{"compound": "ZrRb2F6", "space_group": "No. 164", "method": "r2SCAN+rVV10", "net magnetic moment [μB per atom]": 0.0}